DFT results

Crystal, System, Theory, Internuclear distance of the scissile Zr–O bond to the leaving group [angstrom], Absolute value of the imaginary frequency [1/cm]
TS3 for Zr–O cleavage by H₃PO₄ in the ZrO₂ cluster model Zr(OH)₃-OZr(OH)₃ in aqueous solution, "3 further explicit waters, etchant at 1 mol/L, a path on which the metal first binds the new group; at this point: Zr-O breaks", B3LYP-D4/C-PCM, 2.930, 96